First-principles data

* PtPd$_6$Ti$_2$ (space group No. 12): r²SCAN elastic constant (C46) 6.0 GPa
* MgCoP2O7 (space group P-1): r²SCAN+U volume 10.9 Å³/atom
* CoYGe (space group No. 62): r²SCAN net magnetic moment 0.00 μB/atom
* PdZnMgF$_6$ (space group No. 163): r²SCAN theoretical least direct gap 2.49 eV
* V$_2$SrF$_{12}$ (space group No. 115): HSE06 theoretical band gap 4.83 eV
* GaTa$_5$Ge$_2$ (space group No. 140): r²SCAN field gradient Vzz (Ga) 4.33 ×10²¹ V/m², field gradient's asymmetry (Ga) 0.00, quadrupole coupling size (Ga) 17.9 MHz, highest NQR line (Ga) 8.95 MHz, field gradient Vzz (Ge) 9.08 ×10²¹ V/m², field gradient's asymmetry (Ge) 0.37
* Mg6In5Bi (space group Cmmm): r²SCAN reflectance (450 nm) 81 %, reflectance (550 nm) 79 %, reflectance (633 nm) 77 %, reflectance (650 nm) 77 %
* In$_2$ScNaF$_6$ (space group No. 160): r²SCAN distance to the next valence band 0.12 eV